| Formula | Space group | Theory | Result | lab value |
|---|---|---|---|---|
| AcIn$_{2}$CsBr$_{6}$ | R3 | r2SCAN+rVV10 shifted to the HSE06 gap | n$_{o}$(589 nm) 2.04; index of refraction for c-polarized light (589 nm) 2.02 | - |
| HgBaF$_{4}$ | C2/c | r2SCAN shifted to the HSE06 gap | refractive index at 589 nm for light polarized nearly perpendicular to the ab plane 1.58; refractive index n$_{b}$ at 589 nm 1.61; n (λ = 589 nm, E at 8° to a) 1.63 | - |
| ordered K$_{1.5}$Li$_{0.5}$PuO$_{3}$ | C2/m | r2SCAN shifted to the HSE06 gap | refractive index at 589 nm for light polarized nearly perpendicular to the ab plane 1.81; refractive index n$_{b}$ at 589 nm 2.02; n (λ = 589 nm, E at 6° to a) 2.10 | - |
| C$_{6}$H$_{3}$Ag$_{2}$ClO$_{4}$S | P2$_{1}$/c | r2SCAN+rVV10 shifted to the HSE06 gap | n (λ = 589 nm, E at 44° to c) 1.76; refractive index n$_{b}$ at 589 nm 2.02; n (λ = 589 nm, E at 42° to a) 2.09 | - |
| Rh$_{3}$InNa$_{4}$O$_{8}$ | R$\bar{3}$m | r2SCAN shifted to the HSE06 gap | n$_{o}$(589 nm) 2.35; index of refraction for c-polarized light (589 nm) 2.06 | - |
| MnRb$_{2}$Cl$_{2}$F$_{2}$ | I4/mmm | r2SCAN+U shifted to the HSE06 gap | n$_{o}$(589 nm) 1.60; index of refraction for c-polarized light (589 nm) 1.64 | - |
| LaRbSe$_{4}$ | P4/nbm | r2SCAN+rVV10 shifted to the HSE06 gap | n$_{o}$(589 nm) 2.93; index of refraction for c-polarized light (589 nm) 2.31 | - |
| NaCeCl4 | P-1 | r2SCAN+U shifted to the HSE06 gap | refractive index for 589 nm light polarised at an angle of 39° to the b-axis 1.67; refractive index for 589 nm light polarised at an angle of 52° to the b-axis 1.68; n (λ = 589 nm, E at 39° to c) 1.69 | - |
| Ag2Co2GeO6 | C2/m | r2SCAN+U shifted to the HSE06 gap | refractive index along c* at a wavelength of 589 nm 2.30; refractive index n$_{b}$ at 589 nm 2.38; RI at 589 nm (along a) 2.41 | - |
| Ba2CaB6O12 | R-3c | r2SCAN shifted to the HSE06 gap | n$_{o}$(589 nm) 1.69; index of refraction for c-polarized light (589 nm) 1.60 | - |
| KNd(SO$_{4}$)$_{2}$·H$_{2}$O | P2$_{1}$/c | r2SCAN shifted to the HSE06 gap | refractive index n$_{b}$ at 589 nm 1.59; n (λ = 589 nm, E at 50° to c) 1.61; n (λ = 589 nm, E at 22° to a) 1.63 | refractive index = 1.58 (single crystal, at 591 nm, middle principal value, 298 K) |
| Cu$_{3}$HoBa$_{2}$O$_{6}$ | P4/mmm | r2SCAN shifted to the HSE06 gap | n$_{o}$(589 nm) 2.44; index of refraction for c-polarized light (589 nm) 2.00 | - |
| Ra2CuCl6 | P21/c | r2SCAN+rVV10 shifted to the HSE06 gap | refractive index n$_{b}$ at 589 nm 1.76; n (λ = 589 nm, E at 3° to a) 1.80; refractive index at 589 nm for light polarized nearly perpendicular to the ab plane 1.84 | - |
| RbAtF$_{2}$ | R$\bar{3}$m | r2SCAN shifted to the HSE06 gap + spin-orbit coupling | n$_{o}$(589 nm) 1.63; index of refraction for c-polarized light (589 nm) 1.74 | - |
| Tl2BeSnSe4 | I-4 | r2SCAN+rVV10 shifted to the HSE06 gap | n$_{o}$(589 nm) 3.50; index of refraction for c-polarized light (589 nm) 3.00 | - |
| C$_{18}$H$_{20}$CoN$_{4}$O$_{6}$ | P$\bar{1}$ | r2SCAN+rVV10 shifted to the HSE06 gap | n (λ = 589 nm, E at 21° to a) 1.53; n (λ = 589 nm, E at 14° to c) 1.75; refractive index for 589 nm light polarised at an angle of 9° to the b-axis 1.82 | - |
| Pm$_{2}$PrCs$_{3}$S$_{6}$ | C2/m | r2SCAN+rVV10 shifted to the HSE06 gap | refractive index along c* at a wavelength of 589 nm 2.22; RI at 589 nm (along a) 2.32; refractive index n$_{b}$ at 589 nm 2.32 | - |
| Sc$_{2}$YN$_{3}$ | P$\bar{3}$m1 | r2SCAN shifted to the HSE06 gap | n$_{o}$(589 nm) 3.47; index of refraction for c-polarized light (589 nm) 3.45 | - |
| C$_{18}$H$_{16}$N$_{2}$O$_{4}$ | P$\bar{1}$ | r2SCAN+rVV10 shifted to the HSE06 gap | refractive index for 589 nm light polarised at an angle of 51° to the b-axis 1.54; n (λ = 589 nm, E at 30° to a) 1.88; n (λ = 589 nm, E at 44° to c) 2.51 | - |
| Zn$_{2}$Ge$_{3}$O$_{8}$ | C2/m | r2SCAN shifted to the HSE06 gap | refractive index at 589 nm nearly normal to the bc plane 1.86; n (λ = 589 nm, E at 8° to c) 1.90; refractive index n$_{b}$ at 589 nm 1.91 | - |
| MgPb$_{2}$Br$_{6}$ | C2/m | r2SCAN+rVV10 shifted to the HSE06 gap | n (λ = 589 nm, E at 26° to c) 2.26; refractive index n$_{b}$ at 589 nm 2.27; n (λ = 589 nm, E at 24° to a) 2.31 | - |
| CuOsCl6 | C2/m | r2SCAN+rVV10 shifted to the HSE06 gap | refractive index for 589 nm light polarised at an angle of 11° to the b-axis 2.09; n (λ = 589 nm, E at 7° to c) 2.30; n (λ = 589 nm, E at 39° to a) 2.47 | - |
| ZnRb$_{2}$CsH$_{5}$ | I4/mcm | r2SCAN shifted to the HSE06 gap | n$_{o}$(589 nm) 1.74; index of refraction for c-polarized light (589 nm) 1.77 | - |
| CaNi$_{2}$FeP$_{3}$O$_{12}$ | Imma | r2SCAN+U shifted to the HSE06 gap | RI at 589 nm (along a) 1.82; refractive index n$_{b}$ at 589 nm 1.79; index of refraction for c-polarized light (589 nm) 1.80 | - |
| Nd3NiAlS7 | P63 | r2SCAN shifted to the HSE06 gap | n$_{o}$(589 nm) 2.56; index of refraction for c-polarized light (589 nm) 2.60 | - |
| Sr$_{3}$As$_{2}$ (strontium arsenide) | Pnma | r2SCAN+rVV10 shifted to the HSE06 gap | RI at 589 nm (along a) 3.55; refractive index n$_{b}$ at 589 nm 3.05; index of refraction for c-polarized light (589 nm) 3.45 | - |
| C$_{8}$H$_{18}$Cl$_{4}$N$_{2}$O$_{4}$Pt | P2$_{1}$/c | r2SCAN+rVV10 shifted to the HSE06 gap | n (λ = 589 nm, E at 55° to a) 1.72; refractive index n$_{b}$ at 589 nm 1.76; n (λ = 589 nm, E at 20° to c) 1.81 | - |
| PdLi$_{2}$Rb$_{2}$O$_{4}$ | C2/m | r2SCAN shifted to the HSE06 gap | n (λ = 589 nm, E at 6° to c) 2.12; refractive index at 589 nm nearly normal to the bc plane 2.34; refractive index n$_{b}$ at 589 nm 2.45 | - |
| AcOCl (actinium oxychloride) | P4/nmm | r2SCAN shifted to the HSE06 gap | n$_{o}$(589 nm) 1.95; index of refraction for c-polarized light (589 nm) 1.94 | - |
| Cr7TiO12 | P1 | r2SCAN+U shifted to the HSE06 gap | n (λ = 589 nm, E at 38° to a) 2.45; n (λ = 589 nm, E at 5° to c) 2.62; refractive index for 589 nm light polarised at an angle of 38° to the b-axis 2.75 | - |
| TiNaRb$_{3}$O$_{4}$ | P2$_{1}$/c | r2SCAN shifted to the HSE06 gap | n (λ = 589 nm, E at 11° to c) 1.73; refractive index n$_{b}$ at 589 nm 1.73; n (λ = 589 nm, E at 33° to a) 1.74 | - |
| SbSeBr (antimony selenobromide) | Pnma | r2SCAN+rVV10 shifted to the HSE06 gap | RI at 589 nm (along a) 3.12; refractive index n$_{b}$ at 589 nm 3.66; index of refraction for c-polarized light (589 nm) 3.56 | - |